Computed values

r2SCAN+rVV10 predicts that BaO₃ (space group #41) has a maximum M2 (longitudinal acoustic mode) of 5.94 10⁻¹⁵ s³/kg, a highest value of the Brillouin figure n⁷p²/(ρv) of 172.9 10⁻⁹ m² s/kg, a dn_avg/dP of 8.67 10⁻³ per GPa and a max. stress optical coefficient (SOC) of 8.16 per TPa.

r2SCAN+rVV10 predicts that Ca₂Ti₃O₈ (space group #12) has a maximum M2 (longitudinal acoustic mode) of 0.88 10⁻¹⁵ s³/kg, a highest value of the Brillouin figure n⁷p²/(ρv) of 161.8 10⁻⁹ m² s/kg, a dn_avg/dP of 1.51 10⁻³ per GPa and a max. stress optical coefficient (SOC) of 12.8 per TPa.

r2SCAN gives perovskite SrGeO₃ a maximum M2 (longitudinal acoustic mode) of 6.47 10⁻¹⁵ s³/kg, a highest value of the Brillouin figure n⁷p²/(ρv) of 340.8 10⁻⁹ m² s/kg, a dn_avg/dP of -7.29 10⁻³ per GPa and a max. stress optical coefficient (SOC) of 4.08 per TPa.

r2SCAN+rVV10 predicts that SrYScTe₄ (space group #10) has a maximum M2 (longitudinal acoustic mode) of 65.37 10⁻¹⁵ s³/kg, a highest value of the Brillouin figure n⁷p²/(ρv) of 2121 10⁻⁹ m² s/kg, a dn_avg/dP of 38.49 10⁻³ per GPa and a max. stress optical coefficient (SOC) of 27.31 per TPa.

r2SCAN+rVV10 predicts that ordered CdSe₀.₂₅S₀.₇₅ (space group #215) has a maximum M2 (longitudinal acoustic mode) of 9.34 10⁻¹⁵ s³/kg, a highest value of the Brillouin figure n⁷p²/(ρv) of 38.0 10⁻⁹ m² s/kg, a dn_avg/dP of -3.10 10⁻³ per GPa and a max. stress optical coefficient (SOC) of 36.57 per TPa.

r2SCAN+rVV10 gives GeNb2O6 (space group Cc) a maximum M2 (longitudinal acoustic mode) of 4.95 10⁻¹⁵ s³/kg, a highest value of the Brillouin figure n⁷p²/(ρv) of 402.6 10⁻⁹ m² s/kg, a dn_avg/dP of 6.80 10⁻³ per GPa and a max. stress optical coefficient (SOC) of 9.30 per TPa.

r2SCAN gives Mg₂SiO₄ (space group #227) a maximum M2 (longitudinal acoustic mode) of 0.18 10⁻¹⁵ s³/kg, a highest value of the Brillouin figure n⁷p²/(ρv) of 0 10⁻⁹ m² s/kg, a dn_avg/dP of -0.67 10⁻³ per GPa and a max. stress optical coefficient (SOC) of 1.71 per TPa.

r2SCAN gives CaFe2O4-type CaGa₂O₄ a maximum M2 (longitudinal acoustic mode) of 1.04 10⁻¹⁵ s³/kg, a highest value of the Brillouin figure n⁷p²/(ρv) of 23.3 10⁻⁹ m² s/kg, a dn_avg/dP of -1.86 10⁻³ per GPa and a max. stress optical coefficient (SOC) of 2.52 per TPa.